{"formula": "CaPdSi", "sg": "Pnma", "xc": "DFT-r2SCAN", "average partial charge on calcium by Bader partitioning [e]": 1.37, "average partial charge on palladium by Bader partitioning [e]": -1.09, "average partial charge on silicon by Bader partitioning [e]": -0.28}
{"formula": "InRu₂Sc", "sg": "Fm3̄m", "xc": "DFT-r2SCAN", "average partial charge on scandium by Bader partitioning [e]": 1.53, "average partial charge on ruthenium by Bader partitioning [e]": -0.94, "average partial charge on indium by Bader partitioning [e]": 0.35}
{"formula": "Mg2RhB6", "sg": "Pbam", "xc": "DFT-r2SCAN", "average partial charge on magnesium by Bader partitioning [e]": 1.71, "average partial charge on rhodium by Bader partitioning [e]": -0.20, "average partial charge on boron by Bader partitioning [e]": -0.54}
{"formula": "SnLi₂K₂Te₄", "sg": "Fmm2", "xc": "r2SCAN+rVV10", "average partial charge on potassium by Bader partitioning [e]": 0.80, "average partial charge on lithium by Bader partitioning [e]": 0.87, "average partial charge on tin by Bader partitioning [e]": 0.79, "average partial charge on tellurium by Bader partitioning [e]": -1.03}
{"formula": "Zn₈Cu₂Ru", "sg": "C2/m", "xc": "DFT-r2SCAN", "average partial charge on ruthenium by Bader partitioning [e]": -0.59, "average partial charge on copper by Bader partitioning [e]": -0.19, "average partial charge on zinc by Bader partitioning [e]": 0.12}
{"formula": "RbVO₆HP", "sg": "Pbca", "xc": "DFT-r2SCAN", "average partial charge on rubidium by Bader partitioning [e]": 0.91, "average partial charge on vanadium by Bader partitioning [e]": 2.32, "average partial charge on hydrogen by Bader partitioning [e]": 0.68, "average partial charge on phosphorus by Bader partitioning [e]": 3.88, "average partial charge on oxygen by Bader partitioning [e]": -1.30}
{"formula": "KHg2Br4", "sg": "P1", "xc": "r2SCAN+rVV10", "average partial charge on potassium by Bader partitioning [e]": 0.86, "average partial charge on mercury by Bader partitioning [e]": 0.56, "average partial charge on bromine by Bader partitioning [e]": -0.49}
{"formula": "Y10CoAl3", "sg": "P63/mmc", "xc": "DFT-r2SCAN", "average partial charge on cobalt by Bader partitioning [e]": -2.92, "average partial charge on aluminum by Bader partitioning [e]": -1.96}
{"formula": "C8H24Cl6N2Re", "sg": "Fm-3m", "xc": "r2SCAN+rVV10", "average partial charge on nitrogen by Bader partitioning [e]": -1.06, "average partial charge on hydrogen by Bader partitioning [e]": 0.09, "average partial charge on rhenium by Bader partitioning [e]": 1.85, "average partial charge on carbon by Bader partitioning [e]": 0.22, "average partial charge on chlorine by Bader partitioning [e]": -0.59}
{"formula": "Sr₂Pd₆GeBi", "sg": "C2/m", "xc": "DFT-r2SCAN", "average partial charge on strontium by Bader partitioning [e]": 1.46, "average partial charge on palladium by Bader partitioning [e]": -0.51, "average partial charge on germanium by Bader partitioning [e]": 0.23, "average partial charge on bismuth by Bader partitioning [e]": -0.08}
{"formula": "Na2CoAgH6", "sg": "P-3m1", "xc": "DFT-r2SCAN", "average partial charge on sodium by Bader partitioning [e]": 0.86, "average partial charge on cobalt by Bader partitioning [e]": 0.35, "average partial charge on silver by Bader partitioning [e]": 0.21, "average partial charge on hydrogen by Bader partitioning [e]": -0.38}
{"formula": "La₆CN₂", "sg": "C2/m", "xc": "r2SCAN+rVV10", "average partial charge on lanthanum by Bader partitioning [e]": 0.93, "average partial charge on carbon by Bader partitioning [e]": -1.98, "average partial charge on nitrogen by Bader partitioning [e]": -1.82}
{"formula": "Ac2ZnRhO6", "sg": "P21/c", "xc": "DFT-r2SCAN", "average partial charge on zinc by Bader partitioning [e]": 1.39, "average partial charge on rhodium by Bader partitioning [e]": 1.55, "average partial charge on actinium by Bader partitioning [e]": 2.29, "average partial charge on oxygen by Bader partitioning [e]": -1.25}
{"formula": "V2Rh3Ir3", "sg": "Pm", "xc": "DFT-r2SCAN", "average partial charge on vanadium by Bader partitioning [e]": 1.34, "average partial charge on rhodium by Bader partitioning [e]": -0.30, "average partial charge on iridium by Bader partitioning [e]": -0.59}
{"formula": "Ca3Ag2Au9", "sg": "Immm", "xc": "DFT-r2SCAN", "average partial charge on calcium by Bader partitioning [e]": 1.50, "average partial charge on silver by Bader partitioning [e]": 0.07, "average partial charge on gold by Bader partitioning [e]": -0.52}
{"formula": "Ru₅CoNb₄", "sg": "C2/m", "xc": "DFT-r2SCAN", "average partial charge on niobium by Bader partitioning [e]": 1.23, "average partial charge on cobalt by Bader partitioning [e]": -0.32, "average partial charge on ruthenium by Bader partitioning [e]": -0.92}
{"formula": "Y₂CaO₄", "sg": "Pnma", "xc": "DFT-r2SCAN", "average partial charge on calcium by Bader partitioning [e]": 1.58, "average partial charge on yttrium by Bader partitioning [e]": 2.17, "average partial charge on oxygen by Bader partitioning [e]": -1.48}
{"formula": "Pt₃CoLa₂Si₄", "sg": "P4̄m2", "xc": "DFT-r2SCAN", "average partial charge on lanthanum by Bader partitioning [e]": 1.61, "average partial charge on cobalt by Bader partitioning [e]": -0.15, "average partial charge on platinum by Bader partitioning [e]": -1.81, "average partial charge on silicon by Bader partitioning [e]": 0.59}
{"formula": "K3GaBi2", "sg": "Ibam", "xc": "r2SCAN+rVV10", "average partial charge on potassium by Bader partitioning [e]": 0.74, "average partial charge on gallium by Bader partitioning [e]": 0.16, "average partial charge on bismuth by Bader partitioning [e]": -1.19}
{"formula": "ScTl₂NaI₆", "sg": "R3", "xc": "r2SCAN+rVV10", "average partial charge on sodium by Bader partitioning [e]": 0.86, "average partial charge on thallium by Bader partitioning [e]": 0.64, "average partial charge on scandium by Bader partitioning [e]": 1.81, "average partial charge on iodine by Bader partitioning [e]": -0.66}
{"formula": "CeKRbF₆", "sg": "P3̄1c", "xc": "DFT-r2SCAN", "average partial charge on rubidium by Bader partitioning [e]": 0.93, "average partial charge on potassium by Bader partitioning [e]": 0.91, "average partial charge on cerium by Bader partitioning [e]": 2.61, "average partial charge on fluorine by Bader partitioning [e]": -0.74}
{"formula": "Co4CuGa11", "sg": "P2/m", "xc": "DFT-r2SCAN", "average partial charge on cobalt by Bader partitioning [e]": -0.59, "average partial charge on copper by Bader partitioning [e]": -0.12, "average partial charge on gallium by Bader partitioning [e]": 0.23}
{"formula": "CuNi2(PO4)2", "sg": "P-1", "xc": "r2SCAN+U", "average partial charge on copper by Bader partitioning [e]": 1.29, "average partial charge on nickel by Bader partitioning [e]": 1.42, "average partial charge on phosphorus by Bader partitioning [e]": 3.87, "average partial charge on oxygen by Bader partitioning [e]": -1.48}
{"formula": "Ca₂SiS₄", "sg": "P2₁", "xc": "DFT-r2SCAN", "average partial charge on calcium by Bader partitioning [e]": 1.56, "average partial charge on silicon by Bader partitioning [e]": 2.71, "average partial charge on sulfur by Bader partitioning [e]": -1.46}